Simulation summary

With ωB97M-V/SMD//B3LYP-D4 with no outer waters, we obtain for aqueous [Pt(HSO4)(H2O)3]⁺ (square planar, singlet, ligand bound by 1 sulfuryl O, protonated at sulfuryl O; ligand, in any protonation state: sulfate) an intrinsic atomic orbital charge on Pt of 0.96 e, an intrinsic atomic orbital charge on the hydrogen sulfate ligand of -0.66 e, a mean intrinsic atomic orbital charge per water ligand of 0.23 e and an intrinsic atomic orbital charge on the most positive H of 0.459 e.
With ωB97M-V/SMD//B3LYP-D4 with no outer waters, we obtain for aqueous [Pt(C2HO4)(H2O)3]⁺ (square planar, singlet, ligand bound by 1 carboxyl O, protonated at carboxyl O; ligand, in any protonation state: oxalate) an intrinsic atomic orbital charge on Pt of 0.95 e, an intrinsic atomic orbital charge on the oxalate ligand of -0.60 e, a mean intrinsic atomic orbital charge per water ligand of 0.22 e and an intrinsic atomic orbital charge on the most positive H of 0.457 e.